First-principles data

Crystal	Theory	ΔE for adatom–surface atom exchange [eV]
a single Al adatom on Cu(100) under 3% of biaxial compression	r2SCAN+rVV10	-0.161